Task: estimate the optB88-vdW//rev-vdW-DF2 result for the reaction Ru(CH3C(O)CC(CH3)O)(acac)* → Ru(acac)* + CH3C(O)CC(CH3)O* on Ru/Si-terminated CsCl-type RuSi(110) (acac: acetylacetonate) (remark: the same calculation in rev-vdW-DF2 missed its lab check; the saddle has no imaginary mode on a rigid slab).
Answer: energy barrier for the surface reaction from the adsorbed initial state 1.02 eV

Q: What does ωB97M-V//ωB97X-D3(BJ) give for the formation of RuH(CH$_{2}$CHCHCH$_{2}$)(NH$_{2}$)(CO)$_{2}$ from Ru(CH$_{2}$CHCHCH$_{2}$)(CO)$_{2}$ and NH$_{3}$ by gas-phase oxidative addition (remark: this method missed its lab check on transition metals' reaction enthalpies; a species has a lower, rearranged form)?
A: The H(products) − H(reactants) at 298 K is 31.9 kJ mol⁻¹, the molar Gibbs energy change on reaction at 100 °C and a pressure of 1 bar is 88.4 kJ mol⁻¹, the molar Gibbs energy change on reaction at 200 °C and a pressure of 1 bar is 103.3 kJ mol⁻¹, the molar Gibbs energy change on reaction at 300 °C and a pressure of 1 bar is 117.9 kJ mol⁻¹ and the molar Gibbs energy change on reaction at 400 °C and a pressure of 1 bar is 132.3 kJ mol⁻¹.

Q: What does scalar-relativistic r²SCAN give for a neutral Mg atom interacting with a neutral Te atom in vacuum (lowest electronic state found, positive when Te carries the partial positive charge)?
A: The electric dipole moment at an internuclear distance of 0.2 Å is -1.91 D, the electric dipole moment at an internuclear distance of 0.25 Å is -2.74 D, the electric dipole moment at an internuclear distance of 0.3 Å is 0.93 D, the electric dipole moment at an internuclear distance of 0.35 Å is -0.14 D, the electric dipole moment at an internuclear distance of 0.45 Å is -1.50 D and the electric dipole moment at an internuclear distance of 0.5 Å is -0.54 D.

Task: estimate the LAK on r²SCAN geometries result for a Zn atom (bonded to 5 O; to 4 O without the defect; 2.74 Å from the defect) at interstitial H (charge -1; as a hydroxyl; nearest metals Zn at 2.5 Å, Zn at 2.5 Å, Zn at 2.7 Å, Zn at 3.2 Å and Zn at 3.6 Å) in a-InGaZnO$_{4}$ (low density, 5.53 g/cc) (remark: such values missed their lab check; a learned potential made the glass; it may ionize in a larger cell; metals trap two of the electrons, and in HSE06 such forms are almost never as stable as charge +1; includes a lasting rearrangement of the glass).
Answer: nuclear quadrupole coupling constant C_Q of ⁶⁷Zn -15.3 MHz

Q: What does r²SCAN+rVV10 give for a surface O atom (bonded to H and 2 Zr; 0.1 Å above the adsorbate-free surface's top heavy atom) beside reacted HCl (split into Cl (on Zr) and H (on O)) on clean m-ZrO$_{2}$($\bar{1}$11) (adsorption density 0.75 nm⁻²) (remark: other products may be lower)?
A: The oxygen–hydrogen bond length is 0.96 Å, the minimum O–Zr bond length is 2.17 Å and the longest O–Zr bond is 2.18 Å.

Task: estimate the HSE06 on r²SCAN geometries result for an O atom (bonded to 3 In and 1 Zn at 2.07 to 2.34 Å) in In-Zn-O in the amorphous phase (In:Zn at. ratio 1:1) (pristine, quenched model 4) (remark: such values missed their lab check; a learned potential made the glass).
Answer: ¹⁷O quadrupole coupling C_Q (eQV_zz/h) 2.63 MHz

Q: What does DD-PBE0 on HSE06 geometries give for a vacancy of Si next to interstitial Li in alpha-quartz SiO2 (P3221) (charge -2, spin 1/2, about C1 symmetry, nucleus: Si with 4 O at 1.61 to 1.62 Å, 4.21 Å from the atom with the most spin) (remark: HSE06, which gave the structure, may spread the hole too far; the isotropic part lacks core polarization)?
A: The isotropic HFCC of ²⁹Si is -2.76 MHz and the axial spin-dipolar term b of the ²⁹Si A-tensor (A∥ = a$_{iso}$ + 2b) is -0.49 MHz.

Task: estimate the HISS result for silicon-site manganese in 4H-SiC (P6$_{3}$mc) (Si(k) site, total magnetization 3 μ_B (q = 0) and 4 μ_B (q = -1)) (remark: this method missed its lab check).
Answer: (0/-1) level relative to the valence band maximum 1.61 eV and (0/-1) level's depth below the conduction band minimum 2.07 eV